Computed values

ZrTa2C (space group C2/m) | vdW-DF-cx | electronic DOS in a window of about ±0.4 eV centered on the Fermi energy: 0.539 states/eV per atom
orthorhombic ordered In0.2Ga0.2Al0.6Sb (space group Imm2) | PET-MAD-S 1.6 (machine-learned potential) | V/N: 30.4 A^3/atom
tetragonal AuGaTe2 (space group I-42d), on the lattice of AuInTe2 | PBEsol (remark: without LO-TO splitting) | highest phonon wavenumber at q = 0 (without LO–TO splitting): 167 cm⁻¹
Ba2PbSnSe3S (space group Pm), -1% uniaxial strain along [001] | PET-OMat-S (machine-learned potential) | total energy per atom referenced to zero strain: 0.230 meV/atom | longitudinal stress in uniaxial tension (+) or compression (−): -0.170 GPa
trigonal Sc2Cu3Zn (space group P-3m1) | PET-OMat-S (machine-learned potential) | lowest optical-branch frequency at the BZ center (negative for an imaginary mode): 77.24 cm⁻¹
tetragonal NbPtAl2 (space group P4/mmm), +0.75% uniaxial strain along [001] | HSE06 | V/N: 15.5 A^3/atom
tetragonal ordered In0.5Al0.25Ga0.25Se (space group I-42m) | HSE06 | calculated band gap E_g: 0.25 eV
KRbMg3GeP4 (space group P2) | GW (G0W0 from HSE06) | calculated band gap E_g: 2.20 eV
L12 TiRh3, -3% uniaxial strain along [001] | HSE06 | electronic DOS in a window of about ±0.2 eV centered on the Fermi energy: 0.594 states/eV per atom | Fermi-surface average of v_F: 5.618 10⁵ m/s | total energy per atom referenced to zero strain: 11.60 meV/atom | longitudinal stress in uniaxial tension (+) or compression (−): -8.923 GPa
tetragonal LuOsSi3 (space group I4mm) | HSE06 | electronic DOS in a window of about ±0.2 eV centered on the Fermi energy: 0.318 states/eV per atom | shear modulus (VRH average): 55.21 GPa | Hill Young's modulus E_H: 146.5 GPa | single-crystal elastic constant C11: 186.5 GPa | single-crystal elastic constant C12: 108.0 GPa | single-crystal elastic constant C13: 110.1 GPa
Ga2AlAsSb2 (space group P3m1) | PBEsol | V/N: 26.8 A^3/atom
rhombohedral ScInSb2S6 (space group R3m), +3% biaxial strain in the (0001) plane, other dimensions held | rVV10 (remark: without LO-TO splitting) | highest phonon wavenumber at q = 0 (without LO–TO splitting): 285 cm⁻¹
Cs2TlPO4 (space group Imm2) | MACE-MPA-0 (machine-learned potential) | formation energy from the elements: -2.04 eV/atom
tetragonal YRh2PtB (space group P4/mmm) | r²SCAN | formation energy from the elements: -0.91 eV/atom
trigonal GeSi5 (space group P3m1), -1.5% biaxial strain in the (0001) plane | PET-OMAD-S (machine-learned potential) | total energy per atom referenced to zero strain: 5.468 meV/atom | average in-plane stress (σ_xx + σ_yy)/2 (tensile > 0): -2.916 GPa
monoclinic BaZnH2O2At2 (space group Cm) | r²SCAN | lowest optical-branch frequency at the BZ center (negative for an imaginary mode): -136.5 cm⁻¹